DFT results

1. dried a-SiO2 with strained, exposed Si atoms and 1.4 free OH groups per nm², surface Si atom (bonded to 3 O, and to Cl of the adsorbate; 1.5 Å below the adsorbate-free surface's top heavy atom) beside reacted SiCl4 (split into Cl3Si (on O) and Cl (on Si)), adsorbate coverage of 0.69 per nm²: HSE06 ΔSCF on r2SCAN+rVV10 geometries (remark: its lab check passed, but had no case like this; one small patch, and a learned potential made the glass; the surface is metastable, as it has a lower form; other products may be lower) Si 2p3/2 XPS binding energy referred to the vacuum level of the surface before adsorption and calibrated to a single measured peak 109.18 eV, Si 2p3/2 binding energy shift relative to the substrate peak 0.33 eV